With WC, we obtain for RuRhNiAl (F-43m) a magnetic moment per atom of 0.14 μ_B/atom. With r²SCAN, we obtain for sodium chromium oxide (No. 12) (applied [010]–[001] shear of +2.25%) a magnetic moment per atom of 0.00 μ_B/atom. With GGA-PBEsol, we obtain for CoFe (No. 65) a magnetic moment per atom of 2.14 μ_B/atom. When CoFe (Pm-3m) is measured, the saturation moment per atom is 2.4 μB (nearly complete atomic order). With GGA-PBEsol, we obtain for Fe3Al3Te4O4 (No. 160) a magnetic moment per atom of 0.71 μ_B/atom. Calculations on Cu3O4 (No. 227) with GGA-PBEsol yield a magnetic moment per atom of 0.31 μ_B/atom. Calculations on KMnFeF6 (No. 15) with r²SCAN yield a magnetic moment per atom of 0.00 μ_B/atom. Calculations on CdTiH3F3 (No. 47) with GGA-PBE yield a magnetic moment per atom of 0.05 μ_B/atom. Calculations on potassium trifluoroferrate(II) (No. 123) (applied [001]–[110] shear of +4.5%) with GGA-PBEsol yield a magnetic moment per atom of 0.00 μ_B/atom.